Simulation summary

Task: estimate the PET-MAD (a learned potential) result for O_ads on Rh(111) (O2 dose 10 L, dosing temperature 450 K).
Answer: adsorption energy of the last O atoms -2.03 eV and mean O adsorption energy -2.55 eV